HoTaN2 (R-3m) by DFT-r2SCAN (remark: 4f moments left out) → net spin moment 0.00 Bohr magnetons per atom
Rh16Pt7Ge (Cm) by DFT-r2SCAN → net spin moment 0.00 Bohr magnetons per atom
HoNbGe (P4/nmm) by DFT-r2SCAN (remark: 4f moments left out) → net spin moment 0.22 Bohr magnetons per atom
V4Mo2O13 (P1) by r2SCAN+U (remark: the magnetic order is undecided) → net spin moment 0.32 Bohr magnetons per atom
CrTaO4 (I4_1md) by DFT-HSE06 (remark: the magnetic order is undecided) → net spin moment 0.00 Bohr magnetons per atom
Au9Ge2O8(NO3) (P1) by DFT-r2SCAN → net spin moment 0.00 Bohr magnetons per atom
alpha-GeTe (R3m) by r2SCAN+D4 → net spin moment 0.00 Bohr magnetons per atom
Sc3SbTe2 (R-3m) by r2SCAN+rVV10 → net spin moment 0.00 Bohr magnetons per atom